DFT results

According to r2SCAN, Mo (Im-3m) has a unit cell dimension a of 3.151 Å, a ρ of 10.19 g cm⁻³, a mean distance to the closest neighbouring atom of 2.729 Å and an average nearest-neighbor distance around Mo (CN = 8) of 2.729 Å. In experiments on it, a = 3.15 Å and the density is 10.24 g/cm³ (bcc, 293 K). According to r2SCAN, TaW3 (P4/nmm) has a unit cell dimension a of 3.192 Å, a length of lattice vector c of 12.83 Å, a ρ of 18.61 g cm⁻³ and a mean distance to the closest neighbouring atom of 2.748 Å.